Computed values

According to ωB97M-V//ωB97X-D3(BJ) (ωB97X-V for some structures), an intermediate of the gas-phase oxidative addition MoCp(CO)(NO) + H2 → MoH2Cp(CO)(NO) (in the singlet state, with the new bonds and those yet to be cleaved) (remark: not checked against measurements) has a H_rel (298 K, separated reactants as zero) of -113.7 kJ/mol.

According to r2SCAN+rVV10//rev-vdW-DF2, the reaction CH3CH2CH2CH3* → CH3CH2CH2CH2* + H* on Si-terminated Mo3Si(110) (remark: not checked against measurements) has a reaction energy E_rxn, non-interacting separate adsorbates of 0.09 eV.

According to PBEsol on r2SCAN+rVV10 geometries, the 8-formula-unit SrTiO3 perovskite supercell with 1 La substituted for Sr and 1 Al for Ti (SG P1, 1 SQS cell, unstressed, pc axes a ≤ b ≤ c) (remark: not checked against measurements) has an average strontium Born charge along a of 2.57 e, an average Born effective charge of Sr along the b axis of 2.57 e, a site-averaged BEC of Sr along c of 2.57 e, an average lanthanum Born charge along a of 4.03 e, an average Born effective charge of La along the b axis of 4.23 e and a site-averaged BEC of La along c of 4.30 e.

According to r2SCAN meta-GGA, an H atom (neighbours Zn at 1.78 Å (which has 3 O), In at 1.93 Å (4 O), In at 2.17 Å (5 O); nearest O at 2.75 and 2.77 Å) at an O vacancy holding two H (charge 0; as two H on metals; the missing O was bonded to 2 In and 2 Zn; nearest metals Zn at 1.9 Å, In at 2.1 Å, In at 2.2 Å, Zn at 3.0 Å and Zn at 3.3 Å) in amorphous oxide of In and Zn in the atomic ratio 1:2 (remark: such values missed their lab check, which had only other elements; a learned potential made the glass) has a NQCC C_Q for ²H of 0.041 MHz and a quadrupole asymmetry parameter η of 0.84.

At the scalar-relativistic r2SCAN level, the isolated neutral Si–Tl diatomic system (μ < 0 if Tl is δ−, lowest-energy electronic solution found) shows an electric dipole moment at an internuclear distance of 2 Å of 0.82 D, an electric dipole moment at an internuclear distance of 2.2 Å of 1.17 D and an electric dipole moment at an internuclear distance of 2.4 Å of 1.63 D.

At the RPBE//rev-vdW-DF2 level, the breakup of surface-bound SiBr3I into surface-bound SiBr3 and I fragments on (021)-oriented, Si-terminated C49 TiSi2 (crystal axes chosen so that a < c < b) (remark: not checked against measurements) shows a reaction energy E_rxn, non-interacting separate adsorbates of -1.05 eV.

At the binary-encounter-Bethe (BEB) theory on Hartree-Fock orbitals with an ωB97M-V threshold level, gaseous NbI (name: niobium monoiodide) (remark: not checked against measurements; Hartree-Fock's electronic state may differ from DFT's) shows an electron-impact total ionization cross section (TICS) at 50 eV of 11.8 Å², an electron-impact total ionization cross section (TICS) at 70 eV of 11.6 Å², an electron-impact total ionization cross section (TICS) at 100 eV of 10.6 Å², an electron-impact total ionization cross section (TICS) at 200 eV of 7.77 Å², an electron-impact total ionization cross section (TICS) at 500 eV of 4.32 Å² and an electron-impact total ionization cross section (TICS) at 1000 eV of 2.57 Å².

At the PBEsol ΔSCF on r2SCAN+rVV10 geometries level, a surface Hf atom (bonded to 5 O, and to F of the adsorbate; 1.2 Å below the adsorbate-free surface's top heavy atom) beside reacted ClF3 (split into ClF (on O) and 2 × F (on Hf)) on clean m-HfO2(-111) (adsorbed at an areal density of 0.76/nm²) (remark: its lab check passed, but had no case like this; its calibration, in a metal, may not carry over; other products may be lower; less sure for a transition metal in a compound) shows a BE(Hf 4f7/2) relative to E_vac of the surface prior to adsorption (single-line experimental calibration) of 21.59 eV.

At the r2SCAN+rVV10 level, the band of the antisymmetric deformation of SiH3 bonded to O (2 modes per cell) at the reacting site before the step O-SiH3* + H2O → O-SiH2(OH)* + H2 (earlier: SiH3(NiPr2) binds at O-H and loses NiPr2 as HNiPr2) on SiO2(101) (α-cristobalite, 4.9 single silanols/nm²) (slab model with a cell area of 1.6 nm²) (remark: such values missed their lab check in r2SCAN+rVV10) shows an intensity-weighted harmonic frequency ΣI_iω_i/ΣI_i of 963 cm-1 and a ν̃_harm with H replaced by ²H of 695 cm-1.

According to r2SCAN+rVV10, the reaction [C4H7O]* + Ru(chd)(CO)3 → [C4H7O]Ru(chd)(CO)2* + CO (Ru(chd)(CO)3 = tricarbonyl(1,3-cyclohexadiene)ruthenium) at a full inhibitor layer of butanal (bound by butanal → C4H7O* + ½ H2; 3.8 per nm²) on pristine Ru(0001) (1.57 nm² periodic slab model) (remark: not checked against measurements) has a ΔEr for forming the adsorbed products from the non-interacting reactants of 1.08 eV and a ΔE_rxn (separated reactants → separated products) of 1.09 eV.

At the HISS level, a Si vacancy (V_Si) near the interface of a coherent Si0.75Ge0.25 film on Si(001) (3.4 Å into the Si from interface 1, Si coordination 4) (remark: one site in one model; a nearby site is lower; a lower state of another sort isn't counted; the same calculation in HSE06 missed its lab check) shows a Hubbard U of the defect level, U_eff, with q = +1 as the middle charge state of 0.29 eV, a Hubbard U of the defect level, U_eff, with q = 0 as the middle charge state of 0.40 eV and a Hubbard U of the defect level, U_eff, with q = -1 as the middle charge state of 0.33 eV.

At the RPBE level, DB_Si (Ge2O back-bond configuration) near the Si0.75Ge0.25(001)/SiO2/HfO2 interface (Si0.75Ge0.25 at the in-plane lattice constant of Si) (0.4 Å into the Si0.75Ge0.25 from interface 4, the lower (001) face of Si0.75Ge0.25 against SiO2, total charge 0, reaction: among the atoms of Si-Cl + H2O, a step that breaks Si-Cl and forms Si-O, Hf-Cl and Cl-H) (remark: one path at one site in one model; the reactants have a lower arrangement; not checked against measurements) shows a ΔE_rxn of -1.02 eV.